Computed values

- (100)-oriented Sr2Pb3 surface (P4/mbm), 16.9 Å thick: r2SCAN+D3(BJ) density of states within about 0.2 eV of the Fermi level 0.532 states/eV per atom
- (100)-oriented CsRbSe surface (P4/nmm), 5.7 Å thick: PW91 ionization potential 2.5 eV